Calculations on a Si_La-H_i pair in hexagonal lanthanum(III) oxide (P-3m1) (charge -2, C1 symmetry, atom: the defect's H, with 5 La and 7 O as neighbours) with DFT-r2SCAN (remark: the structure may be metastable in r2SCAN) yield an on-site force constant along the stiffest axis (all other atoms fixed) of 4.35 eV/Å², an on-site IFC (intermediate axis, other atoms fixed) of 3.00 eV/Å², an on-site IFC (softest axis, other atoms fixed) of 2.25 eV/Å² and a harmonic ZPE(H) − ZPE(D) of 50 meV.
Calculations on a C_S-C_S pair in 2H-molybdenum(IV) sulfide (P6_3/mmc) (2H polytype, at the measured lattice, charge 0, D3h symmetry, atom: the other of the defect's two C, with 1 C and 3 Mo as neighbours) with DFT-r2SCAN yield an on-site force constant along the stiffest axis (all other atoms fixed) of 18.5 eV/Å², an on-site IFC (intermediate axis, other atoms fixed) of 18.3 eV/Å² and an on-site IFC (softest axis, other atoms fixed) of 15.9 eV/Å².
With DFT-r2SCAN, we obtain for Sn on Ge's site next to interstitial H in diamond-cubic Ge (Fd-3m) (at the measured lattice, charge -1, C3v symmetry, atom: the defect's H, with 1 Ge as neighbours) (remark: the cell may be too small) an on-site force constant along the stiffest axis (all other atoms fixed) of 7.46 eV/Å², an on-site IFC (intermediate axis, other atoms fixed) of 1.96 eV/Å², an on-site IFC (softest axis, other atoms fixed) of 1.95 eV/Å² and a harmonic ZPE(H) − ZPE(D) of 52 meV.
Calculations on a N_O-Sc_Hf pair in ordered Hf0.5Zr0.5O2 (Pc) (polar orthorhombic phase, Hf and Zr in alternate (001) planes, charge +3, at a 3-fold site of O, C1 symmetry, atom: the defect's N, with 2 O, 1 Sc and 1 Hf as neighbours) with DFT-r2SCAN yield an on-site force constant along the stiffest axis (all other atoms fixed) of 43.5 eV/Å², an on-site IFC (intermediate axis, other atoms fixed) of 27.0 eV/Å² and an on-site IFC (softest axis, other atoms fixed) of 8.69 eV/Å².